PBEsol run on Ti2Fe3S4 (Cm) finished: E_form = -0.81 eV per atom